Calculated properties

Q: What does DFT (r2SCAN) give for antiperovskite SnMn3N?
A: The density is 7.24 g cm⁻³, the energy relative to competing phases is -8 meV per atom, the cohesive energy is 3.88 eV atom⁻¹ and the N(E_F) is 0.32 per eV per atom.